{"formula": "LaAu2(110) surface", "sg": "Imma", "case": "9.8 Å film", "xc": "GGA-PBEsol", "electronic density of states near the Fermi level (within about 0.2 eV) [states/eV per atom]": 0.791}
{"formula": "V5Cr3", "sg": "P4/mmm", "xc": "HSE12s", "electronic density of states near the Fermi level (within about 0.2 eV) [states/eV per atom]": 0.988}